Hg$_{3}$Se$_{2}$Te (#9), (010) surface plane, 13.3 Å thick | HSE06 hybrid DFT | ionization potential 5.52 eV
radium sulfide RaS$_{2}$ (#15), (010) surface plane, 9.6 Å thick | HSE06 hybrid DFT | ionization potential 4.86 eV
CsPb2F5 (I4/mmm), (100) surface, 9.4 Å film | r2SCAN meta-GGA (remark: doubtful: the cells may differ in a second way, such as a distortion that only some of them made, so their differences needn't come from the stated change) | ionization potential 5.90 eV
sodium strontium cobalt oxide Na$_{2}$SrCoO$_{4}$ (#82), (100) surface plane, 11.4 Å thick | HISS | ionization potential 7.14 eV
strontium thorium bromide SrThBr$_{6}$, point defect I$_\text{Br}$ (next to 2 Th) in a sheet, sublattice concentration 1/24 | HISS | ionization potential 7.54 eV
Ga$_{3}$NAsSb (#44), (100) surface plane, 5.6 Å thick | HSE06 hybrid DFT | ionization potential 4.81 eV
InAlPAs (#25), (100) surface plane, 10.2 Å thick | DFT-LDA | ionization potential 5.25 eV
vacancy-ordered double perovskite Rb2PdBr6 (Fm-3m), (110) surface, 7.3 Å film | r2SCAN meta-GGA | ionization potential 6.75 eV
BiSeBr (#186), atomically thin sheet, thickness of 2 layers | rev-vdW-DF2 (remark: doubtful) | ionization potential 6.68 eV
InGaS$_{2}$Se (#36), atomically thin sheet, thickness of 2 layers | HSEsol | ionization potential 7.07 eV
La$_{2}$Zr$_{2}$O$_{5}$Te$_{2}$ (#139), (101) surface plane, 4.1 Å thick | DFT (PBEsol) | ionization potential 4.20 eV
L-Mg$_{2}$NF, (001) surface plane, 5.0 Å thick | MS-B86bl | ionization potential 3.71 eV